| Crystal | Symmetry | Method | Remark | Result |
|---|---|---|---|---|
| Pm-3m ThRh3(110) on Pnma LaYO3(100) | - | r2SCAN+rVV10 | - | shortest film–substrate distance 2.09 Å; interfacial dipole energy 0.771 eV |
| zirconium carbide (100) (Fm-3m)/ErAuSn(100) (F-43m) stack | - | r2SCAN+rVV10 | this method failed a lab check: work of separation | work of separation (WoS) 1.31 J m-2 |
| SrS3 | Pmma, no. 51 | DFT-r2SCAN | - | D_calc 3.19 g/cm3; formation energy with respect to competing phases 178 meV atom⁻¹; cohesive energy per atom 3.72 eV/atom |
| I4/mmm TiAl3(112) on I4/mmm Bi2O2Se(112) | - | r2SCAN+rVV10 with HSE06 band edges | this method failed a lab check: a barrier's change between two metals on one substrate | electron barrier height -0.547 eV; hole barrier height 1.50 eV |
| junction between KxNa1−xTaO3 (x = 0.5) and BaxCa1−xTiO3 (x = 0.5), pseudomorphic on BaTiO3(001) | - | a dielectric-dependent hybrid + spin-orbit coupling | - | band offset VBM(K0.5Na0.5TaO3) − VBM(Ba0.5Ca0.5TiO3) -0.355 eV; calculated bandgap of K0.5Na0.5TaO3 3.85 eV; calculated bandgap of Ba0.5Ca0.5TiO3 3.30 eV |
| Sc0.8Ti0.2O1.6/4H-SiC | - | DFT-r2SCAN | a learned potential made the glass | gate insulator density ρ_ins 3.59 g/cm3; electronic contribution to the insulator's dielectric constant 4.29 |
| Pm-3m MgPd(110) on I-43d Bi4Si3O12(110) | - | r2SCAN+rVV10 with HSE06 band edges | this method failed a lab check: a barrier's change between two metals on one substrate | electron barrier height 1.91 eV; hole barrier height 2.92 eV |
| ordered Mg0.5Hg0.5Se | I-42d, no. 122 | DFT-HSE06 | - | HSE06 conduction-band complexity factor 0.9; HSE06 electron effective mass along the lightest direction 0.15 m₀; HSE06 electron effective mass along the heaviest direction 0.16 m₀; minimum same-k energy spacing from the lowest conduction band to the next near the conduction band minimum in HSE06 2.12 eV; assured electron complexity factor (HSE06) 0.9; assured electron density-of-states effective mass (HSE06) 0.15 m₀ |
| R3m GeTe(11-20) on P63/mmc MoTe2(0001) | - | r2SCAN+rVV10 | - | work of separation (WoS) 0.315 J m-2; shortest film–substrate distance 3.56 Å; interfacial dipole energy 0.0711 eV |
| sodium bromide (100) (Fm-3m)/RbDyO2(10-11) (R-3m), fit 3 | - | r2SCAN+rVV10 with HSE06 band edges | 4f levels left out | band offset VBM(NaBr) − VBM(RbDyO2) -1.12 eV; band offset CBM(NaBr) − CBM(RbDyO2) -0.820 eV |
| Pnma TiSi(001) on Cmcm YSi(010) | - | r2SCAN+rVV10 | - | work of separation (WoS) 1.81 J m-2; shortest film–substrate distance 2.67 Å; ΔΦ (TiSi relative to YSi) 1.56 eV |
| sodium arsenide (10-11) (P63/mmc)/CaZn2As2(10-11) (P-3m1) stack | - | r2SCAN+rVV10 | - | work of separation (WoS) 0.739 J m-2; shortest film–substrate distance 2.48 Å; interfacial dipole energy -1.68 eV |